pristine In₀.₅Ga₀.₅As(110), recoil ejection of In from the surface, kick 50° from the outward normal at a random open azimuth to the In atom with 3 In-As bonds to the surface, 0.71 Å below the highest atom, 1.46 nm² cell at 0 K, single trajectory after a 9.646 eV recoil | r²SCAN molecular dynamics (remark: may be off, as the trajectory didn't conserve energy well) | magnetization integrated over the atomic spheres of the In at 164.8 fs 0.00 μB | magnetization integrated over the atomic spheres of the In at 193.19 fs 0.00 μB | magnetization integrated over the atomic spheres of the In at 228.95 fs 0.02 μB | magnetization integrated over the atomic spheres of the In at 269.92 fs 0.14 μB